compound & space group & theory & result \\
\hline
tetragonal Pu$_4$UO$_{10}$ & I4/m & r2SCAN+U & saturation magnetic polarisation J$_s$ 1.05 T \\
monoclinic UGa$_3$I$_7$ & Cm & r2SCAN+U & energy above the hull (EAH) 146 meV/atom; mass density 4.61 g/cm3 \\
tetragonal AuPdFe & I4mm & r2SCAN & ρλ figure of merit along the worst transport axis 11.0 ×10⁻¹⁶ Ω m²; current spin polarisation P 54 % \\
orthorhombic InAg$_2$F$_5$ & Pnma & r2SCAN & electron effective mass along [010] 0.42 m0; electron mass parallel to the a-axis 0.42 m0; electron effective mass along [001] 0.44 m0 \\
orthorhombic C$_8$H$_8$HgN$_4$S$_2$ & Fdd2 & r2SCAN+rVV10 shifted to the HSE06 gap & refractive index n (λ → ∞) 1.86; electronic dielectric constant 3.47; refractive index at 589 nm 1.91; long-wavelength birefringence 0.131; Δn at 589 nm 0.135; Abbe's number 23 \\
roterbärite (PdCuBiSe$_3$) & - & r2SCAN & electron density-of-states effective mass 0.69 m0; effective density of states at the conduction band edge at 300 K 1.4e+19 cm⁻³; energy distance from the lowest conduction band to the next 0.49 eV; hole effective mass 1.0 m0; effective hole mass for density of states calculations 3.2 m0; valence band effective density of states N$_v$ at 300 K 1.4e+20 cm⁻³ \\
orthorhombic Al$_2$ZnPt$_2$RhZr$_3$ & Amm2 & r2SCAN & elastic constant C$_{44}$ 61.3 GPa; elastic constant C$_{55}$ 81.0 GPa; elastic constant C$_{66}$ 77.6 GPa \\
Cs2GaTiS4 & Fddd & HSE06 & maximum absolute site-projected moment within Ti spheres 0.74 Bohr magnetons \\
rhombohedral GdBa$_2$SbO$_6$ & R$\bar{3}$ & r2SCAN & volume per atom 15.3 Å3/atom \\
MnOF & C2/m & r2SCAN+U & energy separation to the next valence band of the same spin 0.08 eV \\
tetragonal MnScSi & P4/nmm & r2SCAN & reflectivity (450 nm) 43 %; reflectivity (550 nm) 49 %; reflectivity (633 nm) 49 %; reflectivity (650 nm) 50 % \\
hexagonal Rh$_6$CaSbAs$_3$ & P$\bar{6}$m2 & r2SCAN & number of electrons in occupied 4d states per Rh atom 8.4; occupied Rh 4d band center relative to the Fermi level -2.81 eV; number of electrons in occupied 5s states per Sb atom 1.5; occupied Sb 5s band center relative to the Fermi level -10.98 eV; number of electrons in occupied 5p states per Sb atom 3.1; occupied Sb 5p band center relative to the Fermi level -5.21 eV \\
cubic Ga$_2$Ti$_3$N & P4$_1$32 & r2SCAN & mean atoms-in-molecules (AIM) basin volume for Ti 10.6 Å3; mean atoms-in-molecules (AIM) basin volume for Ga 18.2 Å3; mean atoms-in-molecules (AIM) basin volume for N 11.7 Å3 \\
cubic ZnAgMgLa & F$\bar{4}$3m & r2SCAN & reflectivity (450 nm) 51 %; reflectivity (550 nm) 54 %; reflectivity (633 nm) 65 %; reflectivity (650 nm) 66 % \\
Bi2Ti2O7 & Ima2 & r2SCAN & energy above the hull (EAH) 18 meV/atom; cohesive energy 5.49 eV per atom; mass density 7.25 g/cm3; formation energy per atom including spin-orbit coupling -2.329 eV per atom \\
hexagonal IrLa$_6$Te$_2$ & P$\bar{6}$2m & r2SCAN+rVV10 & La–Ir nearest-neighbor distance 2.94 Å; La–Te nearest-neighbor distance 3.35 Å \\